Simulation summary

At the HSE06 level, orthorhombic EuTa₂O₆ (space group Pnma) shows a computed band gap E_g of 0.92 eV. In experiments on AlAs (F-43m), the band gap is 2.15 eV (zinc blende, 300 K, indirect). According to HSEsol, cubic aluminum arsenide has a computed band gap E_g of 1.99 eV. According to r2SCAN, tetragonal Sr₂Th₅V₈O₃₂ (space group P4̄) has a computed band gap E_g of 3.26 eV. At the r2SCAN level, orthorhombic InGa₄AlN₆ (space group Pmm2) shows a computed band gap E_g of 1.64 eV.